r2SCAN ΔSCF predicts that an O atom (neighbours Zn at 2.02 Å (which has 5 O), In at 2.03 Å (5 O), In at 2.05 Å (6 O)) in a-InGaZnO (In:Ga:Zn = 5:1:3) (defect-free, melt-quenched sample 5) (remark: not checked against measurements; a learned potential made the glass) has an O 1s chemical shift in binding energy, referenced to the average of all O sites in the defect-free film of -0.39 eV.
LAK on r2SCAN geometries gives an O atom (bonded to 3 Ga; 3.30 Å from the defect) at an O vacancy with one H 3.1 Å away (charge -1; as H on metal; the missing O was bonded to 1 Ga and 2 Zn; the metals nearest to the vacant site are Zn at 1.6 Å, Ga at 1.6 Å, Zn at 2.2 Å, Zn at 2.6 Å and In at 3.3 Å) in a-InGaZnO (In:Ga:Zn = 2:1:1) (remark: such values missed their lab check; a learned potential made the glass; the structure isn't a minimum in HSE06; it may ionize in a larger cell; metals trap two of the electrons, and in HSE06 such forms are almost never as stable as charge +1) a ¹⁷O QCC (C_Q) of 4.01 MHz.
r2SCAN+rVV10 predicts that layered hexagonal (held flat) GaN with Be on 12.5% of the cation sites and Ti on 12.5% of the cation sites (stress-free, one quasi-random Ga36Be6Ti6N48 cell) (remark: not checked against measurements) has an energy relative to the wurtzite phase of 337.6 meV per formula unit.
r2SCAN ΔSCF on HSE06 geometries gives an O atom (bonded to 1 H at 0.98 Å, 1 Ga at 1.96 Å, 1 Zn at 1.97 Å and 1 In at 2.26 Å; bonded to the added H; 4.9 Å into the amorphous InGaZnO4 from the interface) at an O vacancy with added 2 H (charge +4; 5.5 Å into the amorphous InGaZnO4 from the interface) in a stack of a-HfO2-coated a-InGaZnO4 (remark: atoms' shifts narrowly missed their lab check; one small model of the interface; includes a wider rearrangement of the stack; atoms move off their sites; the passivant doesn't stay bonded at the defect) an O 1s binding energy shift with respect to the same atom without the defect of 2.19 eV.
r2SCAN+rVV10 predicts that a free-standing (011) film of 8 cation layers cut from monoclinic (P21/c) Hf0.5Zr0.5O2 (Hf and Zr in alternate planes, with 1 HF taken up on each face per 38 Å² cell) (remark: not checked against measurements; sensitive to the arrangement of H; the k-mesh can miss a band edge) has an ionisation potential referenced to the higher of the two faces' vacuum levels of 7.64 eV, an ionisation energy I measured to the lower of the slab's two vacuum levels of 7.58 eV, an electron affinity (E_vac − EC), higher-E_vac face of 3.25 eV, an EA (lower-vacuum-level face) of 3.19 eV and a calculated band gap (counting any surface states) of 4.39 eV.
B2GP-PLYP-D3(BJ)//ωB97X-D3(BJ) gives gaseous TiO (name: titanium monoxide) (remark: this method's mean absolute error is over its lab check's limit) an EA (adiabatic) of 1.10 eV.
DFT (r2SCAN) predicts that Be at an Ti site in a-Ti42Si8N50 (mean across local environments, one per site) (remark: not checked against measurements; a learned potential made the glass; only 1 site gave a value; sites were chosen for an easy hop of the host's atom) has an Ea(vacancy hop) − Ea(Ti self-hop), from barrier difference minus vacancy binding of -1.04 eV.
RPBE ΔSCF on r2SCAN+rVV10 geometries gives a surface Al atom (bonded to 6 Ru and 3 Al, and to C and 2 Co of the adsorbate; level with the adsorbate-free surface's top heavy atom) beside intact adsorbed dicobalt hexacarbonyl tert-butylacetylene on bare RuAl(110) surface (θ = 1.00 nm⁻²) (remark: its lab check passed, but had no case like this; partly dissociated, with a bond stretched by over 18%; at best metastable, as a reacted form is lower) a XPS chemical shift of Al 2p3/2 from the substrate component of 0.48 eV.
PBEsol on HSE06 geometries gives Li on Ga's site next to Si on Ga's site in wurtzite GaN (P63mc) (charge 0, spin 1/2, about Cs symmetry, nucleus: Ga with 4 N at 1.95 Å, 4.37 Å from the atom with the most spin, mean of 2 alike) (remark: the isotropic part lacks core polarization) a ⁶⁹Ga isotropic hyperfine coupling of -8.94 MHz and an axial hyperfine coupling constant b of ⁶⁹Ga (with A∥ = a + 2b) of 0.99 MHz.
r2SCAN+rVV10//rev-vdW-DF2 gives the reaction Rh(hfac)(CO)2* → Rh(CF3C(O)CC(CF3)O)(CO)2* + H* on Rh(211) precovered with 5.6 Al per nm² (1.78 nm² cell, hfac: hexafluoroacetylacetonate) (remark: the same calculation in rev-vdW-DF2 missed its lab check on clean surfaces' barriers; it may split as it lands; the barrier may be too low, as DFT didn't follow the whole path; the slab's lower magnetic state isn't used) a forward barrier Ea,fwd, referenced to the adsorbed reactant of 2.16 eV.
ωB97M-V/SMD//B3LYP-D4 predicts that the second intermediate in the aqueous cleavage of the Si-F bond of Si(OH)3-F by water (2 further explicit waters, in pure water, associative path; at this point: adduct) has a Si–F(leaving group) Wiberg bond index of 0.47, an IAO-derived charge of the silicon center of 1.92 e and a net atomic charge of the leaving F from IAO population analysis of -0.67 e.
r2SCAN molecular dynamics gives the recoil ejection of GeCl from the surface of initially clean Ge(100)-p(2×2) (asymmetric dimers) with 3.1 Cl/nm² added (individual trajectory after a 6.1 eV surface-normal kick toward the vacuum on GeCl as a whole, linked to the slab by 3 Ge–Ge bonds, its Ge located 2.03 Å below the uppermost atom, 1.28 nm² cell at 0 K) a potential energy gain after 185.32 fs of 4.65 eV and a potential energy gain after 238.91 fs of 4.87 eV.
DFT (r2SCAN) gives an O vacancy with one H 3.6 Å away (charge 0; as H on metal; the missing O was bonded to 3 In; the metals nearest to the vacant site are In at 2.0 Å, In at 2.0 Å, In at 2.7 Å, In at 3.4 Å and In at 3.5 Å) in a-In-Zn-O (cation ratio In:Zn = 2:1) (remark: not checked against measurements; a learned potential made the glass; it may ionize in a larger cell; this form is never the stable one in HSE06) an In, Ga and H hyperfine-induced ESR width (SD of the full spectrum about its centre) of 260.8 mT, an RMS field spread σB of the whole In, Ga and H EPR hyperfine pattern about its center of gravity (largest single-nucleus contribution excluded) of 73.7 mT and a spin participation ratio (as a fraction of a cell of about 170 atoms) of 0.055.
r2SCAN+rVV10 predicts that the etch step (*Si)(*SiH)Si(OH)2 + H2O(g) + H2O(g) → (*Si)Si(OH)3 + *SiH2 + H2O(g) (H2O breaking the Si-Si chain bond, with a second H2O as the proton's relay; once the site has reacted with 1 H2O) on Si(110) surface with each topmost Si atom bonded to one H atom (1.25 nm² surface cell) has a new Si-O bond length in the product of 1.65 angstrom and a new Si-H bond length in the product of 1.48 angstrom.
r2SCAN on r2SCAN+rVV10 geometries predicts that a surface Cu atom (bonded to H and 7 Cu; level with the adsorbate-free surface's top heavy atom; one of 2 alike) beside the adsorbed product of the step H2 → H* + H* (H2 dissociates at a bond to H) on bare Cu(110) surface (θ = 0.93 nm⁻²) (remark: the product may have lower forms) has a Cu Bader charge (ground state) of 0.11 e and a net Bader charge of the core-ionized copper atom, core-hole charge included of 0.58 e.
DFT (r2SCAN) predicts that Sc on a lattice site in cubic tungsten (Im-3m, cubic) (remark: not checked against measurements) has a dissolution energy of Sc, referenced to bulk Sc of 0.23 eV.
r2SCAN ΔSCF on r2SCAN+rVV10 geometries gives a Co atom (bonded to 5 C and Co; one of 2 alike) of intact adsorbed dicobalt hexacarbonyl tert-butylacetylene on monoclinic HfO2(-111) fluorinated to 18.3 F atoms/nm² (θ = 0.76 nm⁻²) (remark: not checked against measurements; the surface is metastable, as it has a lower form; a bond of the surface opens; less sure, as electrons probably drifted into a level that the hole pulls down; less sure for a transition metal in a compound) a core-level Co 2p3/2 binding-energy shift (relative to Co bonded to 5 C and Co in gaseous CCTBA) of 0.02 eV and a final-state (screening) part of the Co 2p3/2 shift (relative to Co bonded to 5 C and Co in gaseous CCTBA) of -0.78 eV.
rev-vdW-DF2 predicts that Ni(CH2CHCH2)Cp adsorbed on Ni/Si-terminated NiSi(111) precovered with 4.3 I per nm² (surface cell area 1.16 nm²) (remark: this method missed its lab check on clean surfaces; it binds differently on the clean surface) has an adsorption energy relative to that on the clean surface (positive = destabilized) of 1.08 eV.
rev-vdW-DF2 gives an ordered monolayer of the phosphonic acid C18H39O3P (R-PO(OH)2 → RPO3H* + H*, R = octadecyl, H* on a surface anion) on bare La2O3(0001) in its hexagonal polymorph (Γ = 3.74 molecules nm⁻², 2/cell) (remark: protons moved, so the layer isn't quite the equation's product; includes a rearrangement of the surface) a total number of gauche linkages in the tails of 0 per cell, an average number of bonds anchoring the adsorbate to the surface of 6 per molecule and an average O–La bond length (molecule–surface) of 2.61 angstrom.
PBEsol ΔSCF on r2SCAN+rVV10 geometries gives a surface Si atom (bonded to H and 3 O; 1.4 Å below the adsorbate-free surface's top heavy atom) beside reacted SiH3(NMe2) (split into C2H8NSi (on O) and H (on Si)) on SiO2 (amorphous, dried, strained and exposed Si, free OH: 1.4/nm²) (θ = 0.69 nm⁻²) (remark: its lab check passed, but had no case like this; one small patch, and a learned potential made the glass; the surface is metastable, as it has a lower form; other products may be lower) a Si 2p3/2 core-level binding energy (CLBE, from the surface's pre-adsorption vacuum level, aligned to one measured peak) of 108.22 eV and a XPS chemical shift of Si 2p3/2 from the substrate component of -0.35 eV.
r2SCAN+rVV10//rev-vdW-DF2 predicts that the sublimation Ga2(C5H4N)2(Me)4(s) → Ga2(C5H4N)2(Me)4(g) (C5H4N has SMILES [c-]1ccccn1) (molecular crystal, SG C2/c, 4 f.u./primitive cell, disordered structure treated as ordered) (remark: the same calculation in rev-vdW-DF2 missed its lab check on differences between like compounds) has a magnitude of the static lattice energy (vibrations neglected) of 122.7 kJ mol⁻¹ and a heat of sublimation at 298 K of 118.4 kJ mol⁻¹.
DFT (r2SCAN) gives one impact of a neutral 25 eV Ar atom on Si–H- and NH-bearing β-Si3N4(0001) (6.0 and 6.0 per nm² respectively) (incidence normal to the surface, impact site 0.1 Å from the uppermost Si atom, passing 0.90 Å from H sitting 1.0 Å above the top and 0.10 Å from Si sitting 0.1 Å below the top, target at 0 K, taken at the strongest force on the projectile) (remark: not checked against measurements; one trajectory, not a mean) a P.E. w.r.t. the resting slab and a non-interacting projectile of 14.63 eV.
PBEsol ΔSCF on r2SCAN+rVV10 geometries predicts that a C atom (in CO; bonded to O, and to 3 Pt of the surface; one of 2 alike) of the adsorbed product of the step Co(C5H5)(CO)* → Co(C5H5)* + CO* (earlier: CoCp(CO)2 dissociates at its bond to CO) on bare Pt(111) surface (θ = 0.94 nm⁻²) (remark: its lab check passed, but had no case like this; the program warned about the relaxation's electronic state; the product may have lower forms) has a BE(C 1s) relative to the Fermi edge with single-line experimental calibration of 285.90 eV.
DFT (r2SCAN) predicts that an In atom (bonded to 5 O; 2.97 Å from the defect) at an O vacancy holding one H (charge -1; as H on metal; the missing O was bonded to 3 In and 1 Ga; nearest metals In at 2.2 Å, In at 2.6 Å, Ga at 2.7 Å, In at 2.8 Å and In at 3.3 Å) in a-InGaZnO (In:Ga:Zn = 5:1:6) (remark: such values missed their lab check, which had only other elements; a learned potential made the glass; it may ionize in a larger cell; metals trap two of the electrons, and in HSE06 such forms are almost never as stable as charge +1) has a quadrupole coupling constant C_Q of ¹¹⁵In of -225 MHz and an EFG tensor asymmetry of 0.40.
rev-vdW-DF2 predicts that an ordered monolayer of the phosphonic acid C6H7O3P (R-PO(OH)2 → RPO3H* + ½ H2, R = phenyl) on bare WC(0001), ending in W (remark: this kind of calculation missed its lab check) has a most favourable monolayer density in terms of energy per molecule (of 3.42, 3.9 and 4.55) of 4.55 molecules/nm².
PBEsol on HSE06 geometries gives the Ir interstitial in 4H-silicon carbide (P63mc, hexagonal) (4H polytype, charge 0, spin 1/2, about C1 symmetry, nucleus: C with 4 Si at 1.82 to 2.06 Å and 1 Ir at 2.15 Å, 3.36 Å from the atom with the most spin) an isotropic HFCC for ¹³C of 0.30 MHz, a ¹³C anisotropic hyperfine parameter b (A∥ = a + 2b) of 6.44 MHz and a spin density integrated over the atom's Voronoi cell of 0.067 electrons.
LAK on r2SCAN geometries gives an O atom (bonded to 2 In and 1 Ga; 2.88 Å from the defect) at interstitial H (charge -1; as H on metal; nearest metals In at 1.8 Å, In at 2.1 Å, Ga at 2.7 Å, Ga at 2.8 Å and In at 3.2 Å) in amorphous In-Ga-Zn oxide (In:Ga:Zn = 2:3:1) (remark: such values missed their lab check; a learned potential made the glass; the structure isn't a minimum in HSE06; usually not the lowest form at this charge; includes a lasting rearrangement of the glass) a ¹⁷O QCC (C_Q) of 4.61 MHz.
DFT (r2SCAN) gives a S-on-Zn antisite defect in sphalerite (zinc sulphide) (charge state +2) (remark: such values missed their lab check, which had only other elements) an initial-state Zn 2p core-level binding energy shift relative to the pristine crystal for an atom 3.7 Å from the defect center of 1.29 eV, an initial-state Zn 2p core-level binding-energy shift relative to the perfect crystal (single atom 4.0 Å from the defect center, lower value of the 2 inequivalent sites at that distance) of 0.55 eV, an initial-state chemical shift of the zinc 2p binding energy, referenced to the perfect lattice, for the atom with the higher value of 2 distinct kinds lying 4.0 Å from the centre of the defect of 0.66 eV, an initial-state Zn 2p core-level binding-energy shift relative to the perfect crystal, averaged over 2 atoms 4.1 Å from the defect center of 0.83 eV, an initial-state S 2p core-level binding-energy shift relative to the perfect crystal, averaged over 2 atoms 4.2 Å from the defect center of 0.89 eV and an initial-state Zn 2p core-level binding-energy shift relative to the perfect crystal (single atom 4.6 Å from the defect center, lower value of the 2 inequivalent sites at that distance) of 0.46 eV.
CCSD(T)//ωB97X-D3(BJ) predicts that the gas-phase dissociative ionization e⁻ + Zr(NMe2)(OH)3 → Zr(OH)3⁺ + NMe2 + 2 e⁻ (remark: not checked against measurements) has a 0 K thermochemical limit for the reaction of 10.14 eV.
LC-ωPBE-D3(BJ)/SMD//B3LYP-D4 predicts that the aqueous cleavage of the Si-N bond of Si(OSi(OH)3)(OH)2-NHSiH3 (a cluster model of nitride with silica on it) by F⁻ with NH4⁺ (3 additional explicit water molecules, 1 M preassociated etchant, associative pathway) (remark: this method missed its lab check; the change with temperature is unreliable; ωB97M-V's Si-N barriers are far below those from measured etch rates) has a log10 k (Eyring, per bond, k in s⁻¹, 80 °C, 1 M preassociated etchant) of 3.8.
r2SCAN+rVV10 predicts that Ga-doped, O-deficient tetragonal Hf0.25Zr0.75O2 (P42/nmc) with Ga on 12.5% of cation sites and compensating vacancies on 3.12% of O sites (zero stress, one Zr21Hf7Ga4O62 special quasirandom structure (SQS)) (remark: the tetragonal cell is distorted, and is tetragonal only on average) has a CN_eff(Ga) of 4.3, a mean bond length around Ga of 1.894 angstrom, a CN_eff(Zr) of 6.6, a mean bond length around Zr of 2.145 angstrom, a CN_eff(Hf) of 6.7 and a mean bond length around Hf of 2.134 angstrom.
DFT (LDA) gives polar orthorhombic (Pca21) HfO2 with S on 1.56% of the anion sites (stress-free, Hf32O63S cell) (remark: not checked against measurements) a calculated band gap (counting any defect levels) of 3.46 eV.